DFT results

An In atom (bonded to 6 O; 3.31 Å from the defect) at interstitial H (charge -1; as H on metal; nearest metals Zn at 1.6 Å, Zn at 1.7 Å, Zn at 2.6 Å, Zn at 2.6 Å and Zn at 2.8 Å) in amorphous In-Zn oxide (In:Zn = 1:3) was studied in r²SCAN (remark: such values missed their lab check, which had only other elements; a learned potential made the glass; usually not the lowest form at this charge; includes a lasting rearrangement of the glass), where its quadrupole coupling C_Q of ¹¹⁵In equals 141 MHz and its field-gradient asymmetry η equals 0.64. An In atom (bonded to 6 O; 3.91 Å from the defect) at an O vacancy holding one H (charge -1; as H on metal; the missing O was bonded to 2 In, 1 Ga and 1 Zn; nearest metals Ga at 1.8 Å, Zn at 1.9 Å, In at 2.3 Å, In at 3.5 Å and In at 3.6 Å) in amorphous phase of InGaZnO$_{4}$ (270 K/ps quench) was studied in LAK on r2SCAN geometries (remark: such values missed their lab check, which had only other elements; a learned potential made the glass; metals trap two of the electrons, and in HSE06 such forms are almost never as stable as charge +1; includes a lasting rearrangement of the glass), where its quadrupole coupling C_Q of ¹¹⁵In equals -130 MHz. An In atom (bonded to 5 O and 1 H; to 5 O without the defect; 2.05 Å from the defect) at interstitial H (charge -1; as H on metal; nearest metals Zn at 1.7 Å, In at 2.1 Å, Zn at 2.3 Å, Ga at 2.6 Å and In at 3.2 Å) in In-Ga-Zn oxide (amorphous, 1:1:2 metal atomic ratio) was studied in r²SCAN (remark: such values missed their lab check, which had only other elements; a learned potential made the glass; usually not the lowest form at this charge), where its quadrupole coupling C_Q of ¹¹⁵In equals -235 MHz and its field-gradient asymmetry η equals 0.88. An In atom (bonded to 6 O; 2.47 Å from the defect) at interstitial H (charge -1; as a hydroxyl; nearest metals In at 2.5 Å, In at 2.6 Å, In at 2.6 Å, Ga at 2.9 Å and In at 3.0 Å) in In-Ga-Zn oxide (amorphous, 1:2:1 metal atomic ratio) was studied in r²SCAN (remark: such values missed their lab check, which had only other elements; a learned potential made the glass; it may ionize in a larger cell; metals trap two of the electrons, and in HSE06 such forms are almost never as stable as charge +1; includes a lasting rearrangement of the glass), where its quadrupole coupling C_Q of ¹¹⁵In equals -214 MHz and its field-gradient asymmetry η equals 0.65. An In atom (bonded to 6 O at 2.03 to 2.38 Å) in In-Ga-Zn oxide (amorphous, 3:2:1 metal atomic ratio) (defect-free, quenched sample 2) was studied in r2SCAN with semicore states (remark: such values missed their lab check, which had only other elements; a learned potential made the glass; the sign means little, as η is near 1), where its quadrupole coupling C_Q of ¹¹⁵In equals -282 MHz. An In atom (neighbours O at 2.08, 2.16, 2.17, 2.21 and 2.26 Å; H at 1.98 Å; nearest metal In at 3.30 Å; 1.98 Å from the defect) at an O vacancy holding one H (charge +1; as H on metal; the missing O was bonded to 3 In; nearest metals In at 2.0 Å, In at 2.2 Å, In at 2.5 Å, In at 3.2 Å and In at 3.7 Å) in amorphous In2O3 was studied in LAK on r2SCAN geometries (remark: such values missed their lab check, which had only other elements; a learned potential made the glass), where its quadrupole coupling C_Q of ¹¹⁵In equals 162 MHz and its field-gradient asymmetry η equals 0.59. Within r2SCAN with semicore states, an In atom (bonded to 6 O at 2.12 to 2.33 Å) in a-In-Zn-O (cation ratio In:Zn = 1:2) (defect-free, quenched sample 2) (remark: such values missed their lab check, which had only other elements; a learned potential made the glass) is found to have a quadrupole coupling C_Q of ¹¹⁵In of -167 MHz. Within LAK on r2SCAN geometries, an In atom (bonded to 5 O; 3.14 Å from the defect) at an O vacancy (charge +2; the missing O was bonded to 2 In and 2 Zn; nearest metals Zn at 2.5 Å, Zn at 2.5 Å, In at 2.5 Å, In at 3.0 Å and Zn at 3.1 Å) in In-Ga-Zn oxide (amorphous, 2:1:3 metal atomic ratio) (remark: such values missed their lab check, which had only other elements; a learned potential made the glass) is found to have a quadrupole coupling C_Q of ¹¹⁵In of 211 MHz.